DFT results

r2SCAN gives YCu3AsP in P3m1 ((1,1) superlattice) a density of states within about 0.4 eV of the Fermi level of 0.085 states/eV per atom.

r2SCAN-L predicts that MoWSiGe3 in Cm ((2,2) superlattice) has a density of states within about 0.4 eV of the Fermi level of 0.210 states/eV per atom.